Computed values

silver orthophosphate (P-3m1, trigonal), -0.5% uniaxial strain along [11-20]
functional: DD-PBE0
calculated band gap: 2.40 eV